Computed values

crystal  system  functional  remark  result
O vacancy near the interface of SiO2 on Si-strained Si0.75Ge0.25(110)  interface 2, depth 5.5 Å into a-SiO2, 2 silicon neighbors  HSE06  one site in one model; this method missed its lab check  isotropic HFCC (29Si) of the atom with the largest spin population, charge state +1 -1138.3 MHz
an O vacancy near the interface of SiO2 on 4H-SiC(1-100)  5.5 Å into the amorphous SiO2 from interface 2, at a site bonded to 2 Si  HSE06  one site in one model; this method missed its lab check  isotropic HFCC (29Si) of the atom with the largest spin population, charge state +1 -1224.7 MHz
near-interfacial oxygen vacancy in the Al2O3/Si(001) system  depth 1.4 Å in a-Al2O3 from interface 1, top Si(001) face/Al2O3, site bound to 1 Si and 2 Al  HSE06  one site in one model; this method missed its lab check  isotropic HFCC (29Si) of the atom with the largest spin population, charge state +1 -432.3 MHz
interstitial H near the Si3N4/Si(001) interface  0.3 Å into the Si from interface 2, bonded to 1 N at charge +1, bonded to 1 N at charge -1  HSE06  one site in one model; the H stays a proton, with its electrons on the stack's own atoms; this method missed its lab check  isotropic HFCC (29Si) of the atom with the largest spin population, charge state 0 -335.7 MHz